{"formula": "near-interface O vacancy with both H and F added, for a-HfO2 on a-InGaZn4O7", "case": "within non-crystalline HfO2, 0.2 Å from interface no. 1", "xc": "HSE", "remark": "one site in one model", "total spin magnetization in charge state 0 [Bohr magnetons]": 0.00}
{"formula": "4H-SiC", "case": "point defect O_i, 4H phase, neutral defects at a density of 1×10^20 cm^-3", "xc": "r2SCAN + T-matrix and Boltzmann transport", "remark": "this method missed its lab check; rough, as an atom is too loosely held to be harmonic; its structure depends on the supercell's size", "in-plane (⊥ c) lattice thermal conductivity at room temperature [W/(m K)]": 285, "c-axis lattice thermal conductivity κ_L at room temperature [W/(m K)]": 241}